Simulation summary

According to r²SCAN, a (0001)-oriented surface of Fr₃As (francium arsenide) (P6₃/mmc) (22.7 Å thick film) has an E_surf of 0.15 J m⁻².
According to r²SCAN, the M-TaYO₄ (110) surface (4.7 Å thick film) has an E_surf of 1.19 J m⁻².
According to HSEsol, a (100)-oriented surface of Sr-Ag-Ga compound SrAg₃Ga₂ (C2/m) (14.8 Å thick film) (remark: doubtful: it includes the strain energy of another functional's geometry) has an E_surf of 0.80 J m⁻².
At the PBEsol level, a (110)-oriented surface of BeCdSe₂ (beryllium cadmium selenide) (I4̄2d) (4.0 Å thick film) shows an E_surf of 0.38 J m⁻².
According to r²SCAN, the (110) surface of MgRhSb (F-43m) (13.1 Å film) has an E_surf of 1.02 J m⁻².
According to r²SCAN, a (100)-oriented surface of Sc-Pd compound Sc₃Pd₂ (P4/mbm) (10.9 Å thick film) has an E_surf of 1.51 J m⁻².
At the r2SCAN+SOC level, a (112̄0)-oriented surface of Sc₂InSe (scandium indium selenide) (R3̄m) (7.3 Å thick film) (remark: doubtful: it includes the strain energy of another functional's geometry) shows an E_surf of 1.04 J m⁻².
According to PET-OMat-S (machine-learned potential), the Pd₆Ge₂As (101̄0) surface (P6̄2m) (5.9 Å thick film) has an E_surf of 1.21 J m⁻².
At the PET-OMat-S (machine-learned potential) level, a (101̄0)-oriented surface of Sc-Pt-Sn compound Sc₃Pt₂Sn₃ (P6̄2m) (19.3 Å thick film) shows an E_surf of 1.26 J m⁻².
At the PET-OMat-S (machine-learned potential) level, the ThCr2Si2-type Ir₂TbSi₂ (100) surface (6.1 Å thick film) shows an E_surf of 1.96 J m⁻².
According to r²SCAN, the Cd₂MgS₂Te (112̄0) surface (P3m1) (8.5 Å thick film) has an E_surf of 0.33 J m⁻².
According to optB88-vdW, a (110)-oriented surface of Rh-Au-Ga compound RhAuGa₃ (C2/m) (4.4 Å thick film) (remark: doubtful: it includes the strain energy of another functional's geometry) has an E_surf of 0.81 J m⁻².
At the PBEsol level, a (110)-oriented surface of Mg-Sc-Al compound Mg₃Sc₄Al (P4/mmm) (12.3 Å thick film) shows an E_surf of 1.26 J m⁻².
According to MS1, the (100) surface of CuInGa3 (P21/m) (11.9 Å film) (remark: doubtful: it includes the strain energy of another functional's geometry) has an E_surf of 0.69 J m⁻².
At the PBEsol level, a (101)-oriented surface of La-Y-Ga compound La₄YGa₅ (P4/mmm) (14.4 Å thick film) shows an E_surf of 1.23 J m⁻².
At the PBEsol level, the Sc₆SiTe₅ (010) surface (C2/m) (6.1 Å thick film) shows an E_surf of 0.71 J m⁻².